We ran DFT-r2SCAN on BiAu3CaF2 (space group P21/c, No. 14) and found that its crystal density is 10.97 g cm⁻³, its formation energy with respect to competing phases is 60 meV/atom, its cohesive energy (E_coh) is 4.10 eV per atom and its DOS at EF is 0.17 per eV per atom. We ran DFT-r2SCAN on MnNb3C (space group P4/nmm, No. 129) and found that its crystal density is 7.73 g cm⁻³, its cohesive energy (E_coh) is 6.26 eV per atom and its DOS at EF is 0.494 per eV per atom. We ran DFT-r2SCAN on MnMo2Hf (space group P4/nmm, No. 129) and found that its crystal density is 10.54 g cm⁻³, its formation energy with respect to competing phases is 52 meV/atom, its cohesive energy (E_coh) is 5.30 eV per atom and its DOS at EF is 0.62 per eV per atom. When TiNiB6N6F6 (space group P312, No. 149) is calculated with DFT-r2SCAN, the crystal density is 2.89 g cm⁻³, the formation energy with respect to competing phases is 42 meV/atom and the cohesive energy (E_coh) is 6.07 eV per atom. When ScGeBO5 (space group P63/mmc, No. 194) is calculated with DFT-r2SCAN, the crystal density is 3.98 g cm⁻³, the formation energy with respect to competing phases is 283 meV/atom and the cohesive energy (E_coh) is 5.98 eV per atom. When CdZn4O5 (space group Pca21) is calculated with DFT-r2SCAN, the crystal density is 6.00 g cm⁻³, the formation energy with respect to competing phases is 19 meV/atom and the cohesive energy (E_coh) is 3.66 eV per atom. When RuCa3O5 (space group Cc, No. 9) is calculated with DFT-r2SCAN, the crystal density is 4.22 g cm⁻³, the formation energy with respect to competing phases is 57 meV/atom and the cohesive energy (E_coh) is 5.50 eV per atom. We ran DFT-r2SCAN on AuRuTa2 (space group P4/nmm, No. 129) and found that its crystal density is 16.34 g cm⁻³. We ran r²SCAN+U on FeO (space group I-4m2, No. 119) and found that its crystal density is 4.98 g cm⁻³ and its formation energy with respect to competing phases is 69 meV/atom. As measured, FeO (wüstite, NaCl type, Fm-3m) has a density of 5.7 g/cm³ (iron-deficient Fe1-xO). We ran DFT-r2SCAN on CrMoTi2 (space group C2/m, No. 12) and found that its crystal density is 6.46 g cm⁻³, its formation energy with respect to competing phases is 29 meV/atom, its cohesive energy (E_coh) is 4.66 eV per atom and its DOS at EF is 0.79 per eV per atom. When Fe2MgSr (space group I4/mmm, No. 139) is calculated with DFT-r2SCAN, the crystal density is 3.91 g cm⁻³, the formation energy with respect to competing phases is 229 meV/atom, the cohesive energy (E_coh) is 3.02 eV per atom and the DOS at EF is 0.49 per eV per atom. We ran r²SCAN+rVV10 on TiAl2S4 (space group I-42d, No. 122) and found that its crystal density is 3.03 g cm⁻³, its formation energy with respect to competing phases is 47 meV/atom, its cohesive energy (E_coh) is 4.87 eV per atom and its DOS at EF is 0.08 per eV per atom. When ZnNi2As2 (space group P-1, No. 2) is calculated with r²SCAN+rVV10, the crystal density is 7.74 g cm⁻³, the formation energy with respect to competing phases is 10 meV/atom, the cohesive energy (E_coh) is 3.80 eV per atom and the DOS at EF is 0.34 per eV per atom. When Zn2HfMg (space group P3, No. 143) is calculated with DFT-r2SCAN, the crystal density is 7.91 g cm⁻³, the formation energy with respect to competing phases is 26 meV/atom, the cohesive energy (E_coh) is 2.94 eV per atom and the DOS at EF is 0.44 per eV per atom. We ran r²SCAN+rVV10 on ScHfC2N5 (space group C2, No. 5) and found that its crystal density is 4.83 g cm⁻³, its formation energy with respect to competing phases is 32 meV/atom and its cohesive energy (E_coh) is 6.62 eV per atom. We ran DFT-r2SCAN on Mn2Mo (space group P63/mmc, No. 194) and found that its crystal density is 8.42 g cm⁻³, its formation energy with respect to competing phases is 99 meV/atom, its cohesive energy (E_coh) is 3.93 eV per atom and its DOS at EF is 0.74 per eV per atom. When TaSnGaS5 (space group P-1, No. 2) is calculated with r²SCAN+rVV10, the crystal density is 4.89 g cm⁻³, the formation energy with respect to competing phases is 52 meV/atom and the cohesive energy (E_coh) is 4.60 eV per atom. When NiAl5O12H6 (space group Pmc21, No. 26) is calculated with r²SCAN+U, the crystal density is 3.65 g cm⁻³ and the formation energy with respect to competing phases is 16 meV/atom. When Ag3PO4 (space group P-43n) is calculated with r²SCAN+rVV10, the crystal density is 6.49 g cm⁻³ and the cohesive energy (E_coh) is 4.30 eV per atom. Experimentally, Ag3PO4 (P-43n) has a density of 6.37 g/cm³ (cubic, 298 K). When Ga6Co5Fe (space group Immm, No. 71) is calculated with DFT-r2SCAN, the crystal density is 9.05 g cm⁻³, the formation energy with respect to competing phases is 73 meV/atom, the cohesive energy (E_coh) is 3.92 eV per atom and the DOS at EF is 0.30 per eV per atom. When β-VO5P (space group Pnma, No. 62) is calculated with DFT-r2SCAN, the crystal density is 3.23 g cm⁻³, the formation energy with respect to competing phases is -72 meV/atom and the cohesive energy (E_coh) is 5.61 eV per atom. When Fe4ThSi (space group P3m1, No. 156) is calculated with DFT-r2SCAN, the crystal density is 8.70 g cm⁻³, the formation energy with respect to competing phases is 114 meV/atom, the cohesive energy (E_coh) is 5.02 eV per atom and the DOS at EF is 0.77 per eV per atom. We ran DFT-r2SCAN on Ga2Cu2O5 (space group Pna21, No. 33) and found that its crystal density is 6.41 g cm⁻³, its formation energy with respect to competing phases is 67 meV/atom and its cohesive energy (E_coh) is 4.51 eV per atom. When CoGd (space group R-3m, No. 166) is calculated with DFT-r2SCAN, the crystal density is 7.70 g cm⁻³, the formation energy with respect to competing phases is 5 meV/atom, the cohesive energy (E_coh) is 4.45 eV per atom and the DOS at EF is 0.62 per eV per atom. When MoFe2O6 (space group I41md, No. 109) is calculated with r²SCAN+U, the crystal density is 5.21 g cm⁻³ and the formation energy with respect to competing phases is 67 meV/atom. We ran DFT-r2SCAN on Ti3N (space group P-31c) and found that its crystal density is 4.75 g cm⁻³, its formation energy with respect to competing phases is 37 meV/atom, its cohesive energy (E_coh) is 5.77 eV per atom and its DOS at EF is 0.65 per eV per atom. When NbMn2Co3B3 (space group Pmma) is calculated with DFT-r2SCAN, the crystal density is 7.61 g cm⁻³, the cohesive energy (E_coh) is 5.46 eV per atom and the DOS at EF is 0.299 per eV per atom. We ran DFT-r2SCAN on CoSr5P4 (space group P-1, No. 2) and found that its crystal density is 3.73 g cm⁻³, its formation energy with respect to competing phases is 80 meV/atom, its cohesive energy (E_coh) is 3.80 eV per atom and its DOS at EF is 0.18 per eV per atom. When Mo2BaO7 (space group P4/mmm, No. 123) is calculated with DFT-r2SCAN, the crystal density is 5.05 g cm⁻³, the formation energy with respect to competing phases is 239 meV/atom and the cohesive energy (E_coh) is 5.56 eV per atom. We ran DFT-r2SCAN on θ-TaN (space group P-6m2, No. 187) and found that its crystal density is 15.03 g cm⁻³, its cohesive energy (E_coh) is 7.71 eV per atom and its DOS at EF is 0.027 per eV per atom. Experimentally, TaN (hexagonal, P-62m) has a cohesive energy of 7.8 eV per atom (atomization enthalpy at 298 K, thermochemical cycle). Experimentally, TaN (ε, hexagonal, P-62m) has a density of 14.3 g/cm³. We ran DFT-r2SCAN on CuLaBa3As4 (space group P21/c, No. 14) and found that its crystal density is 5.30 g cm⁻³, its formation energy with respect to competing phases is 66 meV/atom and its cohesive energy (E_coh) is 4.05 eV per atom. When NdZr3Ta2 (space group P21/m) is calculated with DFT-r2SCAN, the crystal density is 9.17 g cm⁻³, the formation energy with respect to competing phases is 78 meV/atom and the DOS at EF is 1.09 per eV per atom.